Crystal	Symmetry	Theory	Result
monoclinic AlCr4	#12	r2SCAN-L	density of states within about 0.4 eV of the Fermi energy 0.674 states/eV per atom
tetragonal B5N4P	#82	GFN1-xTB (tight binding)	C13 172.9 GPa; C33 580.8 GPa; C44 320.7 GPa; Voigt-Reuss-Hill Poisson ratio ν_VRH 0.164; empirical Vickers hardness estimate 40.40 GPa; longitudinal sound velocity v_l (polycrystalline) 14.12 km/s